DFT results

star-C4 adsorbed on Ir(211), star-C4: three bare carbon atoms around a fourth by rev-vdW-DF2 (remark: the surface itself rearranges) -> d_min(C–Ir), adsorbate C to surface Ir 1.92 Å, longest intra-adsorbate C-C bond length 1.48 Å